Computed values

crystal & case & method & remark & reaction energy per molecule, averaged over the layer [eV] & ΔEr of re-attaching the weakest-held molecule [eV] \\
\hline
aminated monoclinic HfO₂(001) with 3.8 × 10¹⁴ cm⁻² bridging NH₂ and 3.8 × 10¹⁴ cm⁻² bridging OH & full inhibitor layer of aniline (bound by aniline + NH2* → C6H6N* + NH3), supercell area 1.06 nm², surface density 3.8 molecules per nm² & r2SCAN+rVV10 & this method missed its lab check on layers' densities and losses; the slab has a lower form & -0.12 & -0.22 \\